Aluminum-site indium (next to 1 As and 3 P) in Al3B2P4As (#8) (substituted fraction x = 1/21) was studied in r2SCAN+SOC (remark: doubtful: the cell isn't fully relaxed), where its theoretical maximum bandgap in the neighbourhood of the Fermi energy equals 0.922 eV and its theoretical occupied-unoccupied gap equals 0.922 eV.